DFT results

crystal	functional	remark	electron barrier [eV]	hole barrier [eV]
orthorhombic Ag2O3(010) covered by trigonal PtSe2(0001)	r2SCAN+rVV10 with HSE06 band edges	this method failed a lab check: a barrier's change between two metals on one substrate	0.375	1.33